First-principles data

According to r2SCAN+rVV10, W₂MoSe₄S₂ (space group P3m1) has an average partial charge on tungsten by Bader partitioning of 1.32 e, an average partial charge on molybdenum by Bader partitioning of 1.04 e, an average partial charge on selenium by Bader partitioning of -0.55 e and an average partial charge on sulfur by Bader partitioning of -0.75 e.
According to r2SCAN, LaPdAuZn (space group R3m) has a gold 5d occupation number per atom of 9.6, a centroid of the occupied Au 5d PDOS (E_F = 0) of -5.16 eV, a zinc 3d occupation number per atom of 10 and a centroid of the occupied Zn 3d PDOS (E_F = 0) of -7.57 eV.
At the r2SCAN+rVV10 level, RbNaVTe3 (space group Cmcm) shows an electric field gradient V_zz at Rb of -2.57 ×10²¹ V/m², an EFG asymmetry parameter η at the Rb site of 0.70, an unsigned quadrupole coupling constant (QCC) of Rb of 8.30 MHz, a frequency of the uppermost Rb NQR line of 4.48 MHz, an electric field gradient V_zz at Na of 0.46 ×10²¹ V/m² and an EFG asymmetry parameter η at the Na site of 0.44.
According to r2SCAN, CaNiCu₁₁ (space group C2/m) has an electric field gradient V_zz at Ca of -0.57 ×10²¹ V/m², an EFG asymmetry parameter η at the Ca site of 0.51, an unsigned quadrupole coupling constant (QCC) of Ca of 0.560 MHz, a frequency of the uppermost Ca NQR line of 0.117 MHz, an electric field gradient V_zz at Ni of -2.48 ×10²¹ V/m² and an EFG asymmetry parameter η at the Ni site of 0.83.
According to r2SCAN, Ag5PSe4Cl2 (space group Amm2) has a Cl 3p-band center vs. VBM (occupied states) of -3.28 eV.
According to HSE06, Hg₂NiPoO₆ (space group R3̄) has a largest unsigned sphere-projected magnetic moment among nickel sites of 1.69 μB.
According to HSE06, Cs₃AcBi₂O₆ (space group P3̄m1) has a calculated smallest direct gap of 4.16 eV, a calculated band gap with SOC of 3.86 eV and a calculated spin-orbit-corrected direct band-gap energy of 3.91 eV.
At the r2SCAN level, Cr₃GeN (space group P4̄m2) shows a ρ × λ (worst axis) of 29.3 ×10⁻¹⁶ Ω m².
At the r2SCAN level, ThMoB₄ (space group Cmmm) shows a formation energy of -0.6 eV/atom.
At the r2SCAN+rVV10 level, ordered SnSe₀.₅S₀.₅ (space group Pmn2₁) shows a single-crystal elastic constant C44 of 23.3 GPa, a single-crystal elastic constant C55 of 36.7 GPa and a single-crystal elastic constant C66 of 23.1 GPa.
At the r2SCAN level, Ca₂Pt₃AuGe₄ (space group P4̄m2) shows a Ca 3d partial density of states at the Fermi level per eV per Ca atom of 0.31, a Pt 5d partial density of states at the Fermi level per eV per Pt atom of 0.26, an Au 5d partial density of states at the Fermi level per eV per Au atom of 0.13, a Ge 4s partial density of states at the Fermi level per eV per Ge atom of 0.043 and a Ge 4p partial density of states at the Fermi level per eV per Ge atom of 0.41.
At the r2SCAN level, Nb4VW5 (space group P4/mmm) shows a first-neighbor distance r(V–W) of 2.71 angstrom and a first-neighbor distance r(Nb–W) of 2.78 angstrom.